Calculated properties

PdCu4 (P42/m), (001)-plane biaxial strain: +1.2%; r²SCAN; relative change in the (001) interplanar spacing: -1.718 %
Rh6CuNiAl4 (I4/mmm), (001)-plane biaxial strain: +2.4%; GGA-PBEsol; relative change in the (001) interplanar spacing: -2.305 %
Cd4ZnSe5 (I-4), -1.2% biaxial strain in the (001) plane; HSE; relative change in the (001) interplanar spacing: 1.601 %
chalcopyrite ZnSnAs2, (001)-plane biaxial strain: +0.75%; HSE; relative change in the (001) interplanar spacing: -0.699 %